Calculations on Sc_Cu in chalcopyrite CuGaS2 (1 out of 10) with N12 (remark: doubtful: it includes the strain energy of another functional's geometry) yield an energy of substitution of 0.59 eV. Calculations on neutral Vac_Pd in PdCuZn2 in #123 (32-atom simulation cell, with respect to the elemental phases) with SevenNet-0 (machine-learned potential) yield a ΔE_f of 1.52 eV. With hybrid DFT (HSE06), we obtain for Ag5Se4 in #87 a DOS within ~0.4 eV of E_F of 0.358 states/eV per atom. Calculations on the (1 0 0) surface of YPt3As in #107 (t_film = 8.0 Å) with HISS (remark: doubtful: it includes the strain energy of another functional's geometry) yield a surface energy per unit area of 1.52 J/m2. Calculations on Br_Se (site 1 of 6) in Cd2Zn2Se3Te in #8 (1 out of 12) with PET-OMat-S (machine-learned potential) yield an energy of substitution of 0.33 eV. With r2SCAN+D3(BJ), we obtain for Zr2Sn3S5Se5 in P3m1 a calculated width of the largest electronic gap close to E_F of 0.737 eV and a calculated gap between the highest occupied and lowest unoccupied levels of 0.737 eV. Calculations on neutral Ge_Si (site 1 of 5) in Sn2Si5Ge7 in #1 (28-atom supercell) with DFT (r2SCAN) yield a mean radial displacement of the defect's first coordination shell (positive outward) of 0.041 Å and a maximum change in position of a host atom of 0.044 Å. With DFT-PBEsol, we obtain for the (001) surface of CrPd4 in I4/m (7.7 Å film) (remark: not the ground state) a net magnetic moment μ of 0.66 Bohr magnetons per atom. Calculations on Ga2SbAs in #65 with sX-LDA yield a calculated electronic band gap of 0.43 eV. Experiment gives GaAs0.5Sb0.5 (alloy, F-43m) a band gap of 0.81 eV. With HISS, we obtain for As_S (site 2 of 2) in Sc3InS6 in #146 (4.17% As doping) a calculated width of the largest electronic gap close to E_F of 1.734 eV, a calculated gap between the highest occupied and lowest unoccupied levels of 1.734 eV, a cell spin magnetic moment of 1 Bohr magnetons and a largest single-site spin moment (m_max) of 0.465 Bohr magnetons. With DFT (r2SCAN), we obtain for Co_Ru in L12 NbRu3 in #221 (16.7% Co doping) a DOS within ~0.4 eV of E_F of 1.062 states/eV per atom. Calculations on Pb_Cu in 2H-YCuO2 in #194 (1 out of 8) with DD-r2SCANH (remark: doubtful: a hybrid seldom loses a moment, so this one has probably kept a false state from its start) yield a calculated width of the largest electronic gap close to E_F of 1.837 eV, a calculated gap between the highest occupied and lowest unoccupied levels of 0.000 eV, a cell spin magnetic moment of 0.000 Bohr magnetons and a largest single-site spin moment (m_max) of 0.000 Bohr magnetons. Experimentally, undoped YCuO2 (phase not stated) has an optical gap of 3.5 eV.